Compound, Symmetry, Method, Formation energy per atom [eV atom⁻¹]
rhombohedral cadmium indium oxide Cd2In2O5, "R3m, No. 160", hybrid DFT (HSE06), -1.31